DFT results

An ordered monolayer of the sulfonic acid C6H6O3S (R-SO3H → RSO3* + ½ H2, R = phenyl) on bare Co(0001) (3.17 molecules per nm², 1 per cell) was studied in BEEF-vdW on rev-vdW-DF2 geometries (remark: not checked against measurements; uncertain by about 0.2 μB), where its adsorbate-induced shift in the spin moment of the FM slab equals 0.1 μB per molecule.
Within rev-vdW-DF2, an ordered monolayer of the thiol C10H5F17S (R-SH → RS* + ½ H2, R = 1H,1H,2H,2H-perfluorodecyl) on pristine Ni(111) (packing density 2.75 molecules/nm², 1 per supercell) (remark: not checked against measurements; uncertain by about 0.2 μB) is found to have an adsorbate-induced shift in the spin moment of the FM slab of -0.5 μB per molecule.